PBEsol at r²SCAN's lattice gives nitrogen incorporated on the silicon sublattice (N_Si) in zinc-blende SiGe in F-43m, cubic (an ordered alloy, charge 0, Td symmetry) (remark: the cell may be too small; may depend on the cell's size and k-points) a mean distance from N to 4 Ge neighbours (for the defect's N) of 2.129 Å.